Simulation summary

1. (101) face of alpha-cristobalite SiO2 carrying 4.9 hydroxyls per square nanometre as single silanols, C atom (in C9H23HfN2O; bonded to 3 H and C; one of 4 alike) of the adsorbed product of the step O-Hf(NEtMe)3* + iPrOH → O-Hf(NEtMe)2(OiPr)* + HNEtMe (earlier: Hf(NEtMe)4 binds at O-H and loses NEtMe as HNEtMe), coverage 0.61 × 10¹⁴ cm⁻²: r2SCAN ΔSCF on r2SCAN+rVV10 geometries (remark: not checked against measurements; the product may have lower forms) core-level C 1s binding-energy shift (relative to C bonded to 3 H and C in gaseous iPrOH) -0.66 eV, initial-state part of the C 1s shift (relative to C bonded to 3 H and C in gaseous iPrOH) 0.35 eV, final-state (screening) part of the C 1s shift (relative to C bonded to 3 H and C in gaseous iPrOH) -1.01 eV